Simulation summary

monoclinic CuFrH4 (C2/m)
functional: r2SCAN shifted to the HSE06 gap
refractive index at long wavelengths: 1.76
electronic permittivity: 3.10
refractive index at 589 nm: 1.83
birefringence at long wavelengths: 0.043
birefringence at 589 nm: 0.040
Abbe number: 12

monoclinic Rb2NaZn2H5C4O14 (P2_1/c)
functional: r2SCAN+rVV10 shifted to the HSE06 gap
refractive index at long wavelengths: 1.59
electronic permittivity: 2.54
refractive index at 589 nm: 1.61
birefringence at long wavelengths: 0.118
birefringence at 589 nm: 0.123
Abbe number: 70

monoclinic palladium sulfite (P2_1/m)
functional: r2SCAN+rVV10 shifted to the HSE06 gap
refractive index at long wavelengths: 2.12
electronic permittivity: 4.48
refractive index at 589 nm: 2.21
birefringence at long wavelengths: 0.320
birefringence at 589 nm: 0.391
Abbe number: 14

tetragonal GaMnO6Ta (P4_2nm)
functional: r2SCAN+U shifted to the HSE06 gap
refractive index at long wavelengths: 2.33
electronic permittivity: 5.45
refractive index at 589 nm: 2.45
birefringence at long wavelengths: 0.125
birefringence at 589 nm: 0.128
onset of direct absorption at 1 per μm: 3.31 eV

rhombohedral Rb3S8Tb3Te (R-3m)
functional: r2SCAN+rVV10 shifted to the HSE06 gap
refractive index at long wavelengths: 2.42
electronic permittivity: 5.85
refractive index at 589 nm: 2.70
birefringence at long wavelengths: 0.247
birefringence at 589 nm: 0.428
onset of direct absorption at 1 per μm: 2.64 eV

monoclinic CsO4PaRb2 (C2/m)
functional: r2SCAN shifted to the HSE06 gap
refractive index at long wavelengths: 1.81
electronic permittivity: 3.28
refractive index at 589 nm: 1.84
birefringence at long wavelengths: 0.115
birefringence at 589 nm: 0.125
Abbe number: 35

RbKFeCl4 (P21)
functional: r2SCAN+U+rVV10 shifted to the HSE06 gap
refractive index at long wavelengths: 1.63
electronic permittivity: 2.64
refractive index at 589 nm: 1.65
birefringence at long wavelengths: 0.016
birefringence at 589 nm: 0.017
Abbe number: 40

cubic F6In2MnZn (Fm-3m)
functional: r2SCAN+U shifted to the HSE06 gap
refractive index at long wavelengths: 1.91
electronic permittivity: 3.63
refractive index at 589 nm: 1.98
Abbe number: 17
onset of direct absorption at 1 per μm: 3.98 eV
theoretical onset above band gap: 0.27 eV

monoclinic GaRb3Se3 (C2/m)
functional: r2SCAN+rVV10 shifted to the HSE06 gap
refractive index at long wavelengths: 1.99
electronic permittivity: 3.96
refractive index at 589 nm: 2.08
birefringence at long wavelengths: 0.086
birefringence at 589 nm: 0.105
Abbe number: 14

CoP3O9 (Pccn)
functional: r2SCAN+U shifted to the HSE06 gap
refractive index at long wavelengths: 1.70
electronic permittivity: 2.90
refractive index at 589 nm: 1.76
birefringence at long wavelengths: 0.077
birefringence at 589 nm: 0.093
Abbe number: 15

TlBr4 (C2/m)
functional: r2SCAN+rVV10 shifted to the HSE06 gap
refractive index at long wavelengths: 2.03
electronic permittivity: 4.12
refractive index at 589 nm: 2.22
birefringence at long wavelengths: 0.154
birefringence at 589 nm: 0.266
onset of direct absorption at 1 per μm: 2.41 eV

orthorhombic Ca4Mn2O7 (Cmce)
functional: r2SCAN+U shifted to the HSE06 gap
refractive index at long wavelengths: 1.99
electronic permittivity: 3.96
refractive index at 589 nm: 2.04
birefringence at long wavelengths: 0.084
birefringence at 589 nm: 0.090
Abbe number: 26